{"formula": "cubic Y2O3", "sg": "No. 206", "case": "v_O-Ca_Y, charge 0, spin 1/2, on the Y site with 6 O at a mean 2.28 Å, about C1 symmetry, nucleus: O with 4 Y at 2.25 to 2.32 Å, 4.54 Å from the atom with the most spin", "xc": "DD-PBE0 on HSE06 geometries", "isotropic ¹⁷O HFCC [MHz]": -9.49, "uniaxial hyperfine constant b of the oxygen-17 nucleus (A∥ = a + 2b) [MHz]": -2.42, "¹⁷O CQ [MHz]": 0.55, "Voronoi spin population of the atom [electrons]": 0.037}
{"formula": "diamond cubic Si", "sg": "No. 227", "case": "Te_Si-Pt_Si, net spin moment: 1 μB for charge +1, 0 μB for charge 0", "xc": "r2SCAN", "remark": "the spin is unsure; this method missed its lab check", "transition level ε(1+/0) measured from the VBM [eV]": 0.44, "transition level ε(1+/0) measured down from the CBM [eV]": 0.33}
{"formula": "theta-Al2O3", "sg": "C2/m", "case": "Hf on Al's site next to interstitial H, in its lowest form at each charge", "xc": "HSE06", "remark": "the pair may not be bound; not checked against measurements", "ΔEf (q = +2, EF = E_VBM) at a hydrostatic volume change ΔV/V0 = -1.5% [meV]": 281, "ΔEf (q = +2, EF = E_VBM) at a hydrostatic volume change ΔV/V0 = +1.5% [meV]": -276, "E_form(ε_biax = -2%) − E_form(ε_biax = 0), (001) plane, q = +2, EF = EV [meV]": 560, "E_form(ε_biax = +2%) − E_form(ε_biax = 0), (001) plane, q = +2, EF = EV [meV]": -571, "strain-induced shift in formation energy for charge state q = +2 with EF at the valence band maximum, uniaxial stress along [100], ε = -1% [meV]": 71, "strain-induced shift in formation energy for charge state q = +2 with EF at the valence band maximum, uniaxial stress along [100], ε = +1% [meV]": -73}
{"formula": "P21/c-Hf0.5Zr0.5O2", "case": "epitaxially strained to the (101) plane of the polar phase at -1% biaxial strain, in its own lowest-energy orientation, single Hf16Zr16O64 SQS", "xc": "HSE06 on r2SCAN+rVV10 geometries", "remark": "not checked against measurements; the monoclinic phase is strongly distorted", "E_HOMO − E_HOMO(polar Pca2_1 film), anion-aligned [eV]": -0.19, "conduction band minimum relative to that of the polar Pca21 film (aligned at the anions) [eV]": 0.13}
{"formula": "interstitial H in amorphous In2O3 (in cells of 150 atoms)", "case": "sample #5, 150 atoms", "xc": "HISS", "remark": "a learned potential made the glass; the activation energy is too high, to judge by measurements on In-Ga-Zn oxides", "minimax barrier for long-range diffusion starting at the lowest-energy site, charge state +1 [eV]": 1.23}
{"formula": "a shorted capacitor of polar (Pca21) Hf0.5Zr0.5O2 (111) between Pt(111) electrodes", "case": "6 cation planes thick, ordered alloy, fcc Pt strained to fit the film, abrupt single-domain model, polarization counted from cubic fluorite, with W in place of all the outermost cations and 1 O added for each outermost cation at its top interface", "xc": "spin-polarized r2SCAN+rVV10 on geometries relaxed without spin", "remark": "not checked against measurements; an electrode reconstructed", "[E(P↑) − E(P↓)]/A [J/m²]": 0.30}
{"formula": "a shorted capacitor of polar (Pca21) Hf0.5Zr0.5O2 (001) between N-ended TiN(111) electrodes", "case": "8 cation planes thick, ordered alloy, rock-salt TiN strained to fit the film, abrupt single-domain model, polarization counted from cubic fluorite, with 1/2 O removed for each outermost cation at its top interface", "xc": "r2SCAN+rVV10", "remark": "not checked against measurements; an electrode reconstructed; such voltages were far off in lab checks, mostly with the wrong sign", "built-in bias Vbi (TE minus BE electron barrier, D = 0) [V]": -0.72}
{"formula": "H/Si0.5Ge0.5(100)-(2×1) at a coverage of one H on each dimer atom", "case": "etch step (*Si)2Si(OH)2 + H2O(g) + H2O(g) → (*Si)Si(OH)3 + *SiH + H2O(g) (H2O breaking the Si-Si back bond, with a second H2O as the proton's relay; once the site has reacted with 1 H2O), initial d(Si–O) = 1.64 and 1.65 Å, d(Si–Si) = 2.36 and 2.36 Å at the reacting Si, 2.36 Å bond cleaved, 1.22 nm² supercell", "xc": "RPBE//r2SCAN+rVV10", "remark": "r2SCAN+rVV10 missed its lab check on barriers; one random arrangement of the alloy", "energy barrier from the adsorbed reactants to the transition state [eV]": 1.86, "ΔE‡ measured from the separated reactants [eV]": 1.41, "energy barrier for the back reaction from the adsorbed product complex [eV]": 1.58}
{"formula": "amorphous In-Ga-Zn oxide (In:Ga:Zn = 1:4:1)", "case": "O atom (bonded to 3 Ga; 3.82 Å from the defect) at an O vacancy holding one H (charge +1; as H on metal; the missing O was bonded to 2 Ga and 1 Zn; nearest metals Ga at 1.7 Å, Ga at 2.2 Å, Zn at 2.7 Å, Ga at 2.9 Å and Ga at 3.5 Å)", "xc": "LAK on r2SCAN geometries", "remark": "such values missed their lab check; a learned potential made the glass", "C_Q(¹⁷O) [MHz]": 5.50}
{"formula": "amorphous indium-gallium oxide (1:5 In:Ga)", "case": "O atom (neighbours Ga at 1.94 Å (which has 5 O), Ga at 1.95 Å (5 O), In at 2.19 Å (6 O), In at 2.41 Å (5 O)), defect-free, melt-quenched sample 1, broadened by 1 eV, energy scale aligned to the experimental peak of ZnO", "xc": "r2SCAN with a full core hole", "remark": "such values missed their lab check; a learned potential made the glass", "E_onset (O K-edge, σ = 0.25 Mb) [eV]": 532.19, "E_centroid (O K-edge XAS, 528–548 eV) [eV]": 538.71, "oxygen K-edge absorption peak energy (1st of 3 peaks) [eV]": 534.0, "O K-edge absorption peak energy (2nd of 3 peaks) [eV]": 536.8, "hν at O K-edge XAS peak 3 of 3 [eV]": 541.5}
{"formula": "HCOOH* dissociation to CHOH* and O* on the Ir(211) surface with 1.6 preadsorbed EtCp ligands per nm²", "case": "surface cell area 1.82 nm²", "xc": "rev-vdW-DF2", "remark": "this method missed its lab check on clean surfaces' barriers; the clean surface's cell may differ in width", "ΔΔE_TS (covered − clean, each vs. gas phase) [eV]": 0.04}
{"formula": "nitrided SiO2 on the (0001) and (000-1) faces of 4H-SiC", "case": "C atom (bonded to 2 H at 1.08 to 1.10 Å and 2 Si at 1.96 to 1.99 Å; bonded to the added H; 0.7 Å into the amorphous SiO2 from the interface at the Si face (0001) of 4H-SiC) at interstitial H (charge +1; 1.1 Å into the amorphous SiO2 from the interface at the Si face (0001) of 4H-SiC) in a stack", "xc": "PBEsol ΔSCF on HSE06 geometries", "remark": "atoms' shifts narrowly missed their lab check; one small model of the interface", "C 1s core-level shift relative to the same atom in the defect-free structure [eV]": 0.40, "ΔEB^initial(C 1s) vs. the same atom without the defect [eV]": -0.07, "core-hole screening contribution to the C 1s shift with respect to the same atom in the absence of the defect [eV]": 0.47}